Simulation summary

Compound & Space group & System & Functional & Result \\
\hline
rhombohedral BaTiO3 & R3m & As on O's site & HSE & distance between As and its nearest neighbor Ti in the 0 charge state 2.35 Å; arsenic displacement from the lattice site in the 0 charge state 0.10 Å; distance between As and its nearest neighbor Ti in the -1 charge state 2.29 Å; arsenic displacement from the lattice site in the -1 charge state 0.08 Å \\
cubic strontium titanate & #221 & As replacing O & HSE & distance between As and its nearest neighbor Ti in the -1 charge state 2.25 Å; arsenic displacement from the lattice site in the -1 charge state 0.19 Å \\